Calculated properties

| Formula | Case | Theory | Remark | net Bader charge on the adsorbate's original atoms [e] |
|---|---|---|---|---|
| Si2H6 adsorbed on the clean Ru(0001) surface | coverage 0.99 per nm², reacted: split into Si2H2 (on Ru) and 4 × H (on Ru), 4 Si-H bonds opened | r2SCAN+rVV10 | some Bader basins are ill defined | 0.49 |